With DFT (r2SCAN), we obtain for Rb3OI (space group No. 221) an electron effective mass of 0.33 electron masses.

With DFT (r2SCAN), we obtain for ordered Cs0.75K0.25LiO (space group No. 1) an electron effective mass of 0.47 electron masses.

Calculations on FrPtH (space group No. 63) with hybrid DFT (HSE06) yield an electron effective mass of 0.45 electron masses.

Calculations on CsAgI2 (space group No. 129) with r2SCAN+D4 yield an electron effective mass of 0.41 electron masses.

With hybrid DFT (HSE06), we obtain for LiGaSeS (space group No. 24) an electron effective mass of 0.30 electron masses.

Calculations on ordered KLi2As0.5Sb0.5 (space group No. 25) with DFT (PBEsol) yield an electron effective mass of 0.23 electron masses.

Calculations on Cd5In2S8 (space group No. 119) with PBEsol+D3 yield an electron effective mass of 0.15 electron masses.

Calculations on Sc3YAl2N6 (space group No. 164) with TASK yield an electron effective mass of 0.36 electron masses.

Calculations on ordered Mg0.5Cd0.5SiAs2 (space group No. 82) with DFT (PBEsol) yield an electron effective mass of 0.12 electron masses.

Calculations on CsSiH2 (space group C2) with DFT (r2SCAN) yield an electron effective mass of 0.52 electron masses.

With rev-vdW-DF2, we obtain for RaAl2Br6 (space group No. 146) an electron effective mass of 1.49 electron masses.

Calculations on Hf2ZrSnS8 (space group No. 12) with hybrid DFT (HSE06) (remark: doubtful) yield an electron effective mass of 0.26 electron masses.

Calculations on FrLuO2 (space group No. 194) with DFT (PBEsol) yield an electron effective mass of 0.38 electron masses.

Calculations on Li2BeSiTe4 (space group No. 82) with DFT (PBEsol) yield an electron effective mass of 0.56 electron masses.

Calculations on MnPtBr6 (space group R-3) with DFT (PBEsol) (remark: not the ground state) yield an electron effective mass of 1.08 electron masses.

With HLE17, we obtain for ZrRuFeSi (space group No. 216) (remark: doubtful: the gap is so narrow that the bands may be inverted) an electron effective mass of 0.52 electron masses.